First-principles data

With HSE, we obtain for Mg3AuAg2 in P4/mmm a computed electronic band gap of 0.00 eV.
Calculations on monoclinic Ba2TaN3 in C2/c, monoclinic with HSE yield a computed minimum direct energy gap of 3.032 eV.
Calculations on C substituting for B in Sc2Rh5GaB2 in P4/mbm (1 in 8) with r²SCAN yield a ΔE_sub of 2.00 eV.
Calculations on a neutral Sn interstitial in Cs2SnHgBr6 in Fm-3m (40-atom cell) with Hartree-Fock yield a largest local spin magnetic moment μ_spin of 0.799 Bohr magnetons.
Calculations on the (0 1 0) surface of monoclinic Rb4Au2O in C2/m, monoclinic (film thickness 6.5 Å) with HSE yield a surface energy γ of 0.13 J/m2.
Calculations on the (1 0 0) surface of orthorhombic Yb3Co in Pnma, orthorhombic (film thickness 3.6 Å) with r²SCAN yield a workfunction of 2.58 eV.
With r²SCAN, we obtain for monoclinic Ag2In3 in C2/m, monoclinic a min. internuclear distance of 2.920 Å.
With r²SCAN+SOC, we obtain for hexagonal WSnS2Se2 in P-6m2, hexagonal a near-Fermi-level density of states (DOS, window half-width ≈ 0.4 eV) of 0.276 states/eV per atom.
With GGA-PBEsol, we obtain for Ca2Nb4IrPt3 in Amm2 an aggregate shear-wave velocity V_S of 1.278 km/s and a Debye temperature from elastic constants of 158.3 K.
Calculations on the (11-20) surface of hexagonal K6AsBi in P-6m2, hexagonal (film thickness 14.9 Å) with PET-OMat-S (machine-learned potential) yield a surface energy γ of 0.19 J/m2.
With TPSS, we obtain for monoclinic Y4HfC3N2 in Cm, monoclinic (remark: doubtful: it includes the strain energy of another functional's geometry) a ΔH_f of -0.96 eV/atom.
With HSE, we obtain for Bi on the Se site (site 2 of 3) in monoclinic SrPSe3 in P21/c, monoclinic (1 out of 24) an a of 7.172 Å, a unit-cell parameter b of 7.911 Å, a c of 11.97 Å, an average nearest-neighbor distance at the doped site of 2.661 Å and a change in cell volume per atom of 1.293 %.